Calculated properties

PBEsol run on BeZnCd4Te6 [Cm] finished: bulk modulus K = 45 GPa
PBEsol run on TaNb2Mo3 [P4/mmm] finished: bulk modulus K = 238 GPa
PBEsol run on Nb3C [Cmcm] finished: bulk modulus K = 230 GPa
PBEsol run on Cu2InAlS3Se [P1] finished: bulk modulus K = 79 GPa
SevenNet-0 (machine-learned potential) run on KLaTi2O6 [C2/m] finished: bulk modulus K = 92 GPa
PET-MAD-S 1.6 (machine-learned potential) run on Au2In2S3Se [C2] finished: bulk modulus K = 24 GPa
optB88-vdW run on AgTlSnCl6 [P312] finished: bulk modulus K = 19 GPa
PET-OMat-S (machine-learned potential) run on Cs5AgO2Te [P4/mmm] finished: bulk modulus K = 16 GPa
HSE06 run on Ti2Ni3Al [P4/mmm] finished: bulk modulus K = 168 GPa
PBEsol run on HfYB4 [Pmmm] finished: bulk modulus K = 214 GPa
PET-OMat-S (machine-learned potential) run on Ni6SbAs [Cmmm] finished: bulk modulus K = 167 GPa
PBEsol run on Ca3NSb [P6_3/mmc] finished: bulk modulus K = 43 GPa
MACE-MPA-0 (machine-learned potential) run on KSrBiI6 [P312] finished: bulk modulus K = 8 GPa
PET-OMat-S+D3(BJ) (machine-learned potential) run on ZrPb2S5Se [P3m1] finished: bulk modulus K = 33 GPa
PBEsol run on Ca6Si2SO [C2/m] finished: bulk modulus K = 51 GPa
MACE-MPA-0+D3(BJ) (machine-learned potential) run on Ga2Se2S [Cm] finished: bulk modulus K = 39 GPa
r2SCAN+D3(BJ) run on LiAsCO [Cmcm] finished: bulk modulus K = 25 GPa
PBEsol run on MgHg2Zn2Se5 [I-4m2] finished: bulk modulus K = 55 GPa
HSE06 run on ZnHfSb [P4/nmm] finished: bulk modulus K = 86 GPa
PBEsol run on MgBe2ZnSe4 [P-42m] finished: bulk modulus K = 66 GPa
rev-vdW-DF2 run on CsKCd2Cl4Br2 [I4/mmm] finished: bulk modulus K = 32 GPa
PBEsol run on ZrV2C2 [R-3m] finished: bulk modulus K = 218 GPa
optB88-vdW run on BiSbTe2Br2 [Pm] finished: bulk modulus K = 24 GPa
MACE-MPA-0+D3(BJ) (machine-learned potential) run on MgCd3S2Se2 [Fmm2] finished: bulk modulus K = 50 GPa
PBEsol run on BeAl2Te2Se2 [P1] finished: bulk modulus K = 43 GPa
GFN1-xTB (tight binding) run on RuCo2NiSi8 [P4/mmm] (remark: doubtful: it relaxed to a cell whose proportions differ from the given one's by over 8%) finished: bulk modulus K = 132 GPa
PET-OMAD-S (machine-learned potential) run on ZrAl2Ga [I4/mmm] finished: bulk modulus K = 100 GPa
MACE-MPA-0 (machine-learned potential) run on Pd2CuZn5 [I4/mmm] finished: bulk modulus K = 114 GPa
PBEsol run on TaNb2N3 [R32] finished: bulk modulus K = 347 GPa
PET-MAD-S 1.6 (machine-learned potential) run on SrCa3Li2 [P4mm] finished: bulk modulus K = 15 GPa
r²SCAN run on CsRbLi2Sn2S4 [Cm] finished: bulk modulus K = 16 GPa
r²SCAN run on Ba2MgCdPt4In2 [C222] finished: bulk modulus K = 79 GPa